Simulation summary

At the G0W0 from r2SCAN level, orthorhombic PbAl2O4 (lead aluminate) in Ama2, no. 40 (start: r²SCAN) shows a min. E_g^dir (G0W0, r2SCAN start) of 6.33 eV and an energy difference between the lowest direct and fundamental quasiparticle gaps (G₀W₀, r²SCAN starting point) of 0.00 eV.